Computed values

At the r²SCAN level, GaRuNiV (I-4m2) shows a Re εr at 633 nm wavelength of 15 and an ε2 at 633 nm of 37.
According to r²SCAN, AuInF6 (P41212) has a calculated energy band gap of 3.00 eV.
According to r²SCAN, Al₃Pt₄ScCa₂ (P-4m2) has a mean Bader atomic volume of calcium of 13.8 Å^3, a mean Bader atomic volume of scandium of 11.1 Å^3, a mean Bader atomic volume of platinum of 32.8 Å^3 and a mean Bader atomic volume of aluminum of 8.2 Å^3.
According to r²SCAN, Rh₄CaSi₂ (P4₂/mnm) has a mean Bader atomic volume of calcium of 12.4 Å^3, a mean Bader atomic volume of rhodium of 17.5 Å^3 and a mean Bader atomic volume of silicon of 12.9 Å^3.
At the HSE06 level, Ga₂LaBr₅ (C2/c) shows a calculated energy band gap of 3.15 eV.
According to r2SCAN+rVV10, C₁₅H₂₀O₄ (P2₁) has an E_f of -0.30 eV atom⁻¹.
At the r²SCAN level, YSc2SnB (P4/mmm) shows a mean Bader atomic volume of yttrium of 16.3 Å^3, a mean Bader atomic volume of scandium of 12.9 Å^3, a mean Bader atomic volume of tin of 45.0 Å^3 and a mean Bader atomic volume of boron of 22.3 Å^3.
At the r2SCAN+rVV10 level, TlAsBr₃ (C2/m) shows an E_f of -0.57 eV atom⁻¹.
According to r²SCAN, NbAlSr₄O₈ (P2₁/c) has an unsigned quadrupole coupling constant (QCC) of Nb of 18.8 MHz and a highest pure quadrupole resonance frequency of niobium of 3.09 MHz.
At the r²SCAN level, FeMnB₃ (Cmcm) shows a stiffness coefficient c44 of 202 GPa, a stiffness coefficient c55 of 168 GPa and a stiffness coefficient c66 of 156 GPa.
According to r²SCAN, Cu₂PbSiS₄ (P3₂21) has a number of 3p electrons per sulfur atom in filled states of 4.8 and a barycentre of the filled part of the S 3p band referenced to the valence band edge Ev of -3.90 eV.
According to r2SCAN+rVV10, C₁₆H₂₀INO₂ (P-1) has a calculated smallest direct gap of 1.85 eV and a calculated band gap with SOC of 1.84 eV.
According to r²SCAN, Hf3ZrAl8 (P3m1) (remark: metallic, and in good metals electrons carry most of the heat) has a B/G of 1.26, a compressional wave velocity of 6.21 km s⁻¹, a transverse acoustic velocity of 3.86 km s⁻¹, a mean sound speed of 4.25 km s⁻¹, a Debye temperature of 490 K and a minimum lattice thermal conductivity κ_min of 1.2 W/mK.
At the r²SCAN level, In₂Ti₅ (C2/m) (remark: metallic, and in good metals electrons carry most of the heat) shows a B/G of 2.23, a compressional wave velocity of 5.21 km s⁻¹, a transverse acoustic velocity of 2.76 km s⁻¹, a mean sound speed of 3.08 km s⁻¹, a Debye temperature of 347 K and a minimum lattice thermal conductivity κ_min of 0.85 W/mK.
According to r2SCAN+rVV10, Cs₆Po₂Se (Immm) has a me*[010] of 0.31 m_e, an electron effective mass along the a axis of 0.31 m_e and an electron mass parallel to the c-axis of 0.32 m_e.
According to r²SCAN, Zr₂BaS₄ (Cmcm) has a CIELAB lightness of 59, an a* (CIELAB colour) of 5, a b* of 6 and a C*ab of 8.